{"compound": "Ca2YMn3O9", "space_group": "Pnma", "method": "r²SCAN+U", "closest Mn–O contact distance [Å]": 1.91, "closest Y–O contact distance [Å]": 2.27, "closest Ca–O contact distance [Å]": 2.31}
{"compound": "VIrSi", "space_group": "P-6m2", "method": "DFT-r2SCAN", "second-order elastic constant C11 [GPa]": 420, "second-order elastic constant C12 [GPa]": 273, "second-order elastic constant C13 [GPa]": 51.1, "second-order elastic constant C33 [GPa]": 377, "second-order elastic constant C44 [GPa]": 67.7}
{"compound": "MnFe5Al6", "space_group": "Cmmm", "method": "DFT-r2SCAN", "3d orbital population per Mn atom (occupied states)": 5.9, "DOS-weighted average of E − EF over occupied Mn 3d states [eV]": -2.39, "3d orbital population per Fe atom (occupied states)": 6.8, "DOS-weighted average of E − EF over occupied Fe 3d states [eV]": -2.71, "3p orbital population per Al atom (occupied states)": 2.5, "DOS-weighted average of E − EF over occupied Al 3p states [eV]": -4.08}
{"compound": "Y3Co8Al", "space_group": "R3m", "method": "DFT-r2SCAN", "magnetic moment [μB per atom]": 0.9}
{"compound": "Sc4SiC2Bi", "space_group": "P-6m2", "method": "DFT-r2SCAN", "DOS-weighted average of E − EF over occupied Bi 6s states [eV]": -11.38, "6p orbital population per Bi atom (occupied states)": 3.6, "DOS-weighted average of E − EF over occupied Bi 6p states [eV]": -3.19}
{"compound": "Ca8As5H", "space_group": "I-4", "method": "r²SCAN+rVV10", "ΔE_hull [meV atom⁻¹]": 60, "cohesive energy of the solid [eV/atom]": 3.80, "density [g/cc]": 3.34}
{"compound": "ordered SrHf0.75Zr0.25O3", "space_group": "P-1", "method": "DFT-r2SCAN", "Bader partial charge averaged over Sr sites [e]": 1.62, "Bader partial charge averaged over Hf sites [e]": 2.68, "Bader partial charge averaged over Zr sites [e]": 2.65, "Bader partial charge averaged over O sites [e]": -1.43}
{"compound": "LaSnF7", "space_group": "P2_1", "method": "DFT-r2SCAN", "second-order elastic constant C46 [GPa]": 2.5}
{"compound": "Ba2RhHfO6", "space_group": "Fm-3m", "method": "DFT-r2SCAN", "⟨V_Bader⟩(Ba) [Å^3]": 21.1, "⟨V_Bader⟩(Rh) [Å^3]": 10.7, "⟨V_Bader⟩(Hf) [Å^3]": 9.7, "⟨V_Bader⟩(O) [Å^3]": 12.2}
{"compound": "TiS2", "space_group": "R-3m", "measured": "TiS2 (P-3m1): refractive index 3.79 (at 589 nm, only one index listed), electronic permittivity 13.7 (in the basal plane, infrared reflectivity)", "method": "r²SCAN+rVV10 shifted to the HSE06 gap", "refractive index in the long-wavelength limit": 3.68, "electronic part of the relative permittivity (εel)": 13.5, "index of refraction n for 589 nm light": 4.24, "long-wavelength Δn": 1.006, "589 nm birefringence": 0.907, "photon energy hν at the 1 per micron onset of direct absorption [eV]": 1.15}
{"compound": "KSr2GaO4", "space_group": "Cmcm", "method": "DFT-r2SCAN", "conduction-band effective mass [mₑ]": 0.44}
{"compound": "CaAg6F8", "space_group": "R-3", "method": "DFT-HSE06", "calculated Eg^dir [eV]": 2.49, "calculated Eg (with SOC) [eV]": 2.36, "calculated direct band gap with SOC [eV]": 2.36}
{"compound": "Sr3Au4", "space_group": "R-3", "method": "DFT-r2SCAN", "ε2 at 0.5 eV excluding the intraband (Drude) term": 49, "ε2 at 0.75 eV excluding the intraband (Drude) term": 32, "ε2 at 1 eV excluding the intraband (Drude) term": 20, "ε2 at 1.25 eV excluding the intraband (Drude) term": 17, "ε2 at 1.5 eV excluding the intraband (Drude) term": 13, "ε2 at 2 eV excluding the intraband (Drude) term": 12}
{"compound": "Fe9ZnGe2", "space_group": "I4/mmm", "method": "DFT-r2SCAN", "local magnetic moment on Zn [μ_B]": -0.08, "local magnetic moment on Ge [μ_B]": -0.08}
{"compound": "Ni14ZnAl", "space_group": "Amm2", "method": "DFT-r2SCAN", "worst-axis ρ0λ [×10⁻¹⁶ Ω m²]": 11.4, "transport spin polarization [%]": 51}
{"compound": "KNpCl5", "space_group": "C2/c", "method": "r²SCAN+rVV10", "conduction-band effective mass at 3° from the c axis [mₑ]": 22}